Cu (space group #225), Si-P complex formed by replacing two Cu atoms with one Si and one P, supercell of 108 sites, pair distance 2.89 Å, ideal sites 2.53 Å apart, 4 shared host neighbours by r2SCAN meta-GGA → change in the relaxation volume on pairing 0.9 Å³, largest displacement of a host atom 0.06 Å, Bader charge of Si 0.14 e, shortest Si-Cu distance 2.42 Å, displacement of Si off the lattice site 0.16 Å, Bader charge of P -0.56 e